Computed values

Task: estimate the DFT code (PBEsol) result for Al2O3: α-Al2O3 with 2 C, 1 O and 1 Si added, and 3 Al removed, in charge state +1, structure 09baca.
Answer: energy relative to the initial configuration 0.35 eV

Q: What does r²SCAN give for hexagonal Gd1 Ni5 in P6/mmm?
A: The net magnetization is 0.87 Bohr magnetons per atom.
As measured, it has a saturation moment per atom of 1.02 μB (CaCu5 type).

Task: estimate the r²SCAN result for the monoclinic Cu1 S2 Tm1(001) surface in P2/m.
Answer: E_surf 0.37 J m⁻²

Q: What does r²SCAN+rVV10 give for α-quartz GeO2 in P3121?
A: The modulus of elasticity in shear is 27 GPa and the Young's modulus of elasticity is 67 GPa.
In experiments on GeO2 (amorphous, vitreous), the shear modulus is 18.1 GPa (298 K) and the Young's modulus is 45 GPa (77 K).

Q: What does GGA-PBEsol give for tetragonal neodymium(III) arsenate in I41/amd?
A: The weighted surface energy γ̄ (Wulff shape) is 0.73 J m⁻², the Wulff area fraction of the main facet family is 67 %, the ECS flatness is 1, the Wulff shape elongation is 1.86, the ECS sphericity is 0.83 and the formation energy of a 5 nm nanoparticle is -2.301 eV per atom.

Q: What does r²SCAN with spin-orbit coupling give for rhombohedral F6 Ir1 Li3 in R3?
A: The r2SCAN+SOC band gap is 2.82 eV.

Task: estimate the r²SCAN result for H_{i} in hexagonal Al9 Co2 Eu1 in P6/mmm.
Answer: binding energy (BE) of one additional H atom -0.18 eV, relaxation volume of one H interstitial 2.6 Å³ and change in total magnetic moment of the cell on adding one H atom 0.19 μ_B

Task: estimate the band alignment (HSE06, as a correction to r²SCAN+rVV10) result for the orthorhombic indium oxybromide(001) surface in Pmmn.
Answer: lower of the HSE06 electron and hole injection barriers from CdTe -0.51 eV, barrier height for electron injection from CdTe (HSE06) -0.51 eV and HSE06 VBO for holes coming from CdTe 2.2 eV

Q: What does VASP (PBEsol with hybrid band edges) give for ZnTe, doped with 10^16.9 cm⁻³ Sb and 10^17 cm⁻³ Cl, grown at 400 °C with anion share 0.3?
A: The log₁₀ of the valence-band hole concentration in cm⁻³ is 11.85 and the log10 of the compensating charge concentration in cm⁻³ is 17.

Task: estimate the r²SCAN result for Sm2Bi4O9 in Ibam (no spin).
Answer: density 8.14 g/cm^3

Task: estimate the HSE result for Mg3Co2O6 in C2/m.
Answer: calculated direct band gap 4.01 eV

Q: What does HSE give for TaOF3 in Cmcm?
A: The calculated band-gap energy is 5.22 eV.